{"compound": "HfAg2Br2Cl4", "space_group": "C2/m, no. 12", "method": "r²SCAN+rVV10", "ΔE_mix vs. P-31m Ag2HfCl6 and P-31m Ag2HfBr6 [meV/atom]": -1.236}